Computed values

r2SCAN run on tetragonal Ti-Ni-Al compound TiNiAl2 (space group P4/mmm) finished: Ti-3d N(EF) per eV per Ti atom = 0.95, Ni-3d N(EF) per eV per Ni atom = 0.34, Al-3p N(EF) per eV per Al atom = 0.17
r2SCAN run on Zr6RhGa (space group R-3) finished: Zr-4d N(EF) per eV per Zr atom = 1.19, Rh-4d N(EF) per eV per Rh atom = 0.43, Ga-4s N(EF) per eV per Ga atom = 0.027, Ga-4p N(EF) per eV per Ga atom = 0.21
r2SCAN run on tetragonal Gd2Sc2Ge2O (space group I4/mmm) finished: Gd-5d N(EF) per eV per Gd atom = 0.30, Gd-4f N(EF) per eV per Gd atom = 0.015, Sc-3d N(EF) per eV per Sc atom = 0.45, Ge-4s N(EF) per eV per Ge atom = 0.004, Ge-4p N(EF) per eV per Ge atom = 0.13, O-2p N(EF) per eV per O atom = 0.029
r2SCAN run on tetragonal Mo-Rh compound Mo2Rh (space group I4/mmm) finished: Mo-4d N(EF) per eV per Mo atom = 0.40, Rh-4d N(EF) per eV per Rh atom = 0.28
r2SCAN run on tetragonal cesium silver fluoride (Cs3AgF7) (space group P4/mbm) finished: Ag-4d N(EF) per eV per Ag atom = 1.07, F-2p N(EF) per eV per F atom = 0.59
r2SCAN run on tetragonal calcium copper tin antimonide (Ca2Cu4SnSb3) (space group P-4m2) finished: Ca-3d N(EF) per eV per Ca atom = 0.18, Cu-3d N(EF) per eV per Cu atom = 0.13, Sn-5s N(EF) per eV per Sn atom = 0.14, Sn-5p N(EF) per eV per Sn atom = 0.40, Sb-5s N(EF) per eV per Sb atom = 0.032, Sb-5p N(EF) per eV per Sb atom = 0.41
r2SCAN run on tetragonal Fe-Ru-Al compound FeRu3Al4 (space group I4/mmm) finished: Fe-3d N(EF) per eV per Fe atom = 0.33, Ru-4d N(EF) per eV per Ru atom = 0.43, Al-3p N(EF) per eV per Al atom = 0.13
r2SCAN run on orthorhombic strontium calcium indium germanide (SrCa2In2Ge) (space group Cmcm) finished: Sr-4d N(EF) per eV per Sr atom = 0.28, Ca-3d N(EF) per eV per Ca atom = 0.28, In-5s N(EF) per eV per In atom = 0.019, In-5p N(EF) per eV per In atom = 0.48, Ge-4s N(EF) per eV per Ge atom = 0.002, Ge-4p N(EF) per eV per Ge atom = 0.21